DFT results

Q: What does harmonic transition-state theory on rev-vdW-DF2 give for the reaction Rh(cod)(Cp)* → Rh(cyclo[CH2CH2CHCHCH2CHCHCH])(Cp)* + H* on Rh(211) precovered with 11.2 H per nm² (1.78 nm² cell, cod: 1,5-cyclooctadiene) (remark: this method missed its lab check on clean surfaces' barriers; an adsorbate's ring lies on the surface, and has nearly left its metal; the barrier may be too high, as the path starts above the reactants' lowest state; may be too fast, as any rise to the separated fragments isn't counted)?
A: The log10 of the forward rate coefficient in s⁻¹ at 200 °C is 7.5, the log10 of the forward rate coefficient in s⁻¹ at 300 °C is 8.3 and the log10 of the forward rate coefficient in s⁻¹ at 400 °C is 9.0.

Q: What does HSE06 (partly with r2SCAN force constants) + T-matrix give for the Na_Ga defect in zinc-blende gallium phosphide (charge -2) (remark: not checked against measurements; the defect's scattering is probably a little low; a charged defect's resonance can depend on the cell's size)?
A: The lowest resonance frequency in phonon scattering from the phase shifts, including broad resonances is 2.2 THz.

Task: estimate the rev-vdW-DF2 result for the reaction Cu(P(CH3)3)(acac)* → Cu(acac)* + P(CH3)3* on Al-terminated θ-CuAl2(001) precovered with 5.5 C2H5 per nm² (1.83 nm² cell, acac: acetylacetonate) (remark: this method missed its lab check on clean surfaces' barriers; the surface itself rearranges; an adsorbed state may be short-lived; it may split as it lands; the layer rearranges into a higher form than its reference, and a lower one may exist; a lower path, on which other bonds change too, may exist).
Answer: ETS − EIS, with the adsorbed reactant as initial state 0.69 eV

Task: estimate the harmonic transition-state theory on r2SCAN+rVV10//rev-vdW-DF2 result for the reaction Ir(MeCp)(cod)* + O* → Ir(cod)* + cyclo[C(CH3)CH(O)CHCHCH]* on Ir(100) (cod: 1,5-cyclooctadiene) (remark: the same calculation in rev-vdW-DF2 missed its lab check on barriers; the path may rise further; only an estimate, as no saddle converged).
Answer: log10 of the forward rate coefficient in s⁻¹ per surface site at 200 °C, for unit coverages of the reactants 13.0, log10 of the forward rate coefficient in s⁻¹ per surface site at 300 °C, for unit coverages of the reactants 13.1, log10 of the forward rate coefficient in s⁻¹ per surface site at 400 °C, for unit coverages of the reactants 13.1 and base-10 logarithm of the per-site reverse rate constant in s⁻¹ at 300 °C and unit coverages -17.2

Q: What does PBEsol on HSE06 geometries give for Ge_Zr-Mg_Zr in monoclinic zirconium dioxide (charge -1, spin 1/2, about C1 symmetry, nucleus: O with 1 Ge at 1.85 Å and 1 Zr at 2.16 Å, with the most spin) (remark: this charge is never the stable one)?
A: The a_iso(¹⁷O) is -33.8 MHz, the ¹⁷O anisotropic hfi parameter (A∥ − a)/2 is -80.2 MHz, the eQV_zz/h at the ¹⁷O nucleus is 8.10 MHz and the integrated spin magnetization in the atom's Voronoi volume is 0.519 electrons.

Task: estimate the HSE06 on r2SCAN+rVV10 geometries result for wurtzite AlN with Li on 8.33% of the cation sites and Ta on 8.33% of the cation sites (stress-free, one quasi-random Al40Li4Ta4N48 cell, lowest unconstrained path found for polarization reversal in 48 formula units) (remark: not checked against measurements).
Answer: energy barrier to polarisation reversal, ΔEb 54.6 meV per formula unit

Q: What does transition-state theory on RPBE give for an adsorbed Co monomer at a type-B step (triangular microfacet) on Ni(111) (remark: the same calculation in r2SCAN+rVV10 missed its lab check on barriers; the adatom is metastable, as it's lower once it enters or rearranges the surface)?
A: The hopping rate per path for step descent at 25 °C is 59 s⁻¹, the hopping rate per path for step descent at 100 °C is 7900 s⁻¹, the hopping rate per path for step descent at 250 °C is 2.1e+06 s⁻¹ and the hopping rate per path for step descent at 400 °C is 4.6e+07 s⁻¹.

Q: What does r²SCAN give for Au diffusion via vacancies in RhAl (rhodium aluminide) in Pm-3m (on Al's site, paired with a vacancy of Al, rich limits set by the pure elements or spontaneous vacancies, ignoring other compounds) (remark: this method missed its lab check; diffusion in real samples may be far faster)?
A: The Ea for diffusion, equilibrium cv, Rh-rich is 2.76 eV and the Ea for diffusion, equilibrium cv, Al-rich is 4.54 eV.